First-principles data

At the r²SCAN+rVV10 level, a free-standing (111) slab of monoclinic (P21/c) HfO₂ with 6 cation layers (bare, Al_Hf (1) with H_i (1) per 49 Å² cell, both in the first subsurface cation layer) (remark: not checked against measurements) shows an energy of solution of aluminum from corundum and H₂O, forming monoclinic HfO₂ of 0.854 eV per Al and a dopant-induced shift in the vacuum-level step ΔE_vac (dopant side minus far side) of -0.02 eV.
According to PBE0-D3(BJ)//ωB97X-D3(BJ), the gas-phase ion-pair formation e⁻ + MgCl(NEtMe) → Mg(NEtMe)⁺ (rearranged) + Cl⁻ + e⁻ (remark: not checked against measurements) has a minimum energy thermochemically required for the reaction at 0 K of 7.93 eV.
At the optB88-vdW//rev-vdW-DF2 level, the dissociation of adsorbed SiH₃Cl into adsorbed SiH₂Cl and adsorbed H on the Si-terminated (011) surface of IrSi (b < a < c setting) precovered with 19.1 Ir per nm² (surface cell area 1.57 nm²) (remark: not checked against measurements; it may split as it lands; an adsorbed state may be short-lived) shows a Δ_rE for separately adsorbed species of -1.94 eV.
At the r²SCAN ΔSCF level, a hydroxyl's O at interstitial H (charge -1; with two electrons trapped on metals) in amorphous In-Zn oxide (In:Zn = 1:2) (remark: a learned potential made the glass; without the cell's charged background, about 0.2 eV higher per unit of positive charge; most sites may ionize in a larger cell; most sites include a lasting rearrangement of the glass; most sites are probably less stable than at charge +1) shows an average O 1s binding energy shift of the 3 O atoms coordinated by 2 Zn, with respect to the O average in the defect-free film of 0.87 eV and an average O 1s binding energy shift of the 7 O atoms coordinated by 3 Zn, with respect to the O average in the defect-free film of 1.67 eV.
According to r²SCAN, an O atom (bonded to 1 Ga and 2 Zn; 3.03 Å from the defect) at an O vacancy (charge 0; the missing O was bonded to 2 Ga and 1 Zn; nearest metals Ga at 1.5 Å, Ga at 1.6 Å, Zn at 2.3 Å, Zn at 3.3 Å and Ga at 3.6 Å) in amorphous Ga-Zn oxide (Ga:Zn = 1:1) (remark: such values missed their lab check; a learned potential made the glass) has a ¹⁷O quadrupole coupling C_Q (eQV_zz/h) of 5.86 MHz and an asymmetry parameter η of the electric field gradient tensor of 0.60.
According to GGA-PBEsol, interstitial Zn in rutile GeO2 [P42/mnm] (in the lowest form on its migration path) (remark: not checked against measurements) has a P_min (q = +2, E_F at VBM), lowest principal value of the elastic dipole tensor P_ij (P > 0 for expansion) of 10.1 eV, a P_2 (principal elastic dipole components ordered P_1 ≤ P_2 ≤ P_3, positive = expansive), q = +2, E_F = E_VBM of 21.8 eV and a maximum eigenvalue of the elastic dipole tensor P_ij for q = +2 and E_F = E_VBM (positive = expansive) of 29.7 eV.
According to HSE, C on N's site next to Zr on Al's site in wurtzite AlN [P63mc] (in its lowest form at each charge) (remark: not checked against measurements) has a (+1/0) CTL above the VBM of 1.12 eV, a pressure coefficient of ε(+1/0) − E_V of 2 meV/GPa and a pressure coefficient of the energy separation from the (+1/0) level up to the CBM of 41 meV/GPa.
At the LAK on r²SCAN geometries level, an In atom (with a share of the trapped electrons; neighbours O at 2.07, 2.14, 2.20, 2.28 and 2.43 Å; nearest metal In at 2.85 Å; 1.89 Å from the defect) at an O vacancy with one H 2.9 Å away (charge -1; as H on metal; the missing O was bonded to 3 In; the metals nearest to the vacant site are In at 1.9 Å, In at 1.9 Å, In at 2.0 Å, Zn at 2.9 Å and Ga at 3.5 Å) in InGaZnO₄ quenched into the amorphous state at 3 K ps⁻¹ (remark: such values missed their lab check, which had only other elements; a learned potential made the glass; metals trap two of the electrons, and in HSE06 such forms are almost never as stable as charge +1; includes a lasting rearrangement of the glass; the sign means little, as η is near 1) shows a ¹¹⁵In NMR quadrupolar coupling parameter C_Q of -118 MHz and an asymmetry parameter η of the electric field gradient tensor of 0.97.